crystal & case & method & remark & electron affinity (from the bulk band edge, mean of both faces) [eV] \\
\hline
substrate-free HfO2 film 6 cation layers thick, cut parallel to the (001) plane of the tetragonal P42/nmc crystal & 2 adsorbed NH3 per face per 25 Å² surface unit cell, indices based on a 3.6 × 3.6 × 5.2 Å unit cell & r2SCAN+rVV10 & not checked against measurements; it may have no barrier to the lower form; sensitive to the arrangement of H; only metastable; the k-mesh can miss a band edge & -0.54 \\